Crystal & Space group & Case & Functional & Remark & Result \\
\hline
TlSr2AsCl2 & P-6m2 & - & revPBE & without LO-TO splitting & highest-frequency Γ mode without LO–TO splitting 187 1/cm \\
orthorhombic boron phosphate & #23 & uniaxially strained by +1.5% along [100] & HSE06@PBE & - & calculated VBM–CBM gap 7.82 eV \\
rhombohedral SnPbSeTe & #160 & uniaxially strained by -1.2% along [0001] & rev-vdW-DF2 & - & average lateral strain 0.414 % \\
ZnAl & Cm & - & DFT (PBE) & - & shortest distance between zinc and a neighbouring atom 2.794 Å \\